Calculated properties

[DFT-HSE06] Hf3TiO8 (space group I-42m) (remark: doubtful: it includes the strain energy of another functional's geometry): energy of mixing from HfO2 and TiO2 in the P42/nmc structure = -31.62 meV/atom
[PW91] hafnium titanate (HfTiO4) (space group I4_1/a, tetragonal) (remark: doubtful: the cell and its end members may not have kept one structure): energy of mixing from HfO2 and TiO2 in the P42/nmc structure = -62.61 meV/atom
[rev-vdW-DF2+U] Hf1 O8 Ti3 (space group I-42m, tetragonal) (remark: doubtful: it includes the strain energy of another functional's geometry): energy of mixing from HfO2 and TiO2 in the P42/nmc structure = -9.665 meV/atom